Computed values

Compound & System & Functional & Remark & Molecular adsorption energy (negative if bound) [eV] \\
\hline
methylated amorphous SiO$_2$ as a model for SiOCH, with 2.8 Si–CH$_3$ nm⁻² and 1.4 OH nm⁻² & H2 adsorbed on a full inhibitor layer of CF3COOH (bound by CF3COOH + OH* → C2O2F3* + H2O; 0.7 per nm²), 1.45 nm² of surface per supercell & optB88-vdW//r2SCAN+rVV10 & r2SCAN+rVV10 missed its lab check on layers' densities and losses; one patch of a glass that a learned potential made; the slab may have a lower form & -0.14 \\